YAg3Zn8 (No. 156) by r2SCAN meta-GGA -> plasma energy 3.91 eV, root-mean-square Fermi velocity 4.77 ×10⁵ m/s, interconnect figure of merit ρλ 17.1 ×10⁻¹⁶ Ω m², lowest plasma frequency ω_p 3.67 eV, ħω_p (max) 4.35 eV, resistivity × MFP along the best axis 14.9 ×10⁻¹⁶ Ω m²
C8H12NO5PS2 (P21/m) by r2SCAN+rVV10 -> volume 10.3 A^3/atom
C13H16O2 (P21) by r2SCAN with spin–orbit coupling -> spin-orbit-induced spin splitting in the valence band 1 meV, conduction-band spin splitting Δ_c 0.00 meV
TaNbWMn (No. 216) by r2SCAN meta-GGA -> formation energy 0.02 eV atom⁻¹